DFT results

Compound & Space group & Case & Method & Remark & Work function Φ [eV] \\
\hline
AuIr$_2$La$_3$Mg$_3$ & P$\bar{6}$2m & (10$\bar{1}$0) surface plane, 13.1 Å film & DFT-r2SCAN & - & 2.33 \\
Al$_2$Pt$_5$Mg & I4/mmm & (100) surface plane, 6.0 Å film & DFT-HSE06 & - & 4.85 \\
NiAs-type TiSe & P6$_3$/mmc & (11$\bar{2}$0) surface plane, 10.1 Å film & DFT-r2SCAN & - & 3.84 \\
V5RuFe4 & P4/mmm & (101) surface, 8.5 Å film & DFT-PBEsol & doubtful & 4.51 \\
AgBa & Pnma & (010) surface plane, 4.9 Å film & SOGGA & doubtful & 2.50 \\
Fe2Co5Ni2Si & P4/mmm & (110) surface, 3.5 Å film & DFT-PBEsol & - & 4.82 \\
Al$_5$Ni$_2$TaTi$_2$ & P4/mbm & (100) surface plane, 4.3 Å film & DFT-r2SCAN & - & 4.04 \\
MoW$_2$Ta & F$\bar{4}$3m & (110) surface plane, 4.5 Å film & DFT-PBEsol & - & 4.57 \\